| crystal | space group | system | method | energy at which optical absorption first reaches 10 per micrometre [eV] | reflectance R at λ = 589 nm [%] | n at 589 nm | imaginary part of the refractive index at 589 nm | n at 193 nm | imaginary part of the refractive index at 193 nm |
|---|---|---|---|---|---|---|---|---|---|
| lanthanum(III) selenide | P2₁/m, no. 11 | - | r2SCAN | 2.707 | 25.78 | 3.059 | 0.107 | 1.935 | 2.077 |
| CaBiSbO₄ | C2/m, no. 12 | 2 + 2 superlattice | r2SCAN | 3.647 | 16.25 | 2.351 | 0.000 | 2.139 | 1.350 |